Computed values

regular Al-O bond in the near-interface region of Al2SiO5 on the (0001) surface of GaN, 1.1 Å into the amorphous Al2SiO5 from interface 2, the N face, (000-1), of GaN against Al2SiO5, total charge 0, reaction: Al-O + H2 → Al-H + H-O / HSE06 + transition-state theory with a kT/h prefactor (remark: one path at one site in one model; the bonds that change differ from those named; the products have a lower arrangement; not checked against measurements) / log10 of the reverse-reaction rate per second with zero-point vibrational energy correction, 125 °C: 5.6 / log10 of the reverse-reaction rate per second with zero-point vibrational energy correction, 400 °C: 8.8
Si DB with three O nearest neighbours near the Si(001)/SiO2 interface (model #3), 3.6 Å into the amorphous SiO2 from interface 2, total charge 0, reaction: Si• + H2S → Si-SH + H / HISS + transition-state theory with a kT/h prefactor (remark: one path at one site in one model; not checked against measurements) / log10 of the reverse-reaction rate per second with zero-point vibrational energy correction, 125 °C: 10.0 / log10 of the reverse-reaction rate per second with zero-point vibrational energy correction, 400 °C: 11.4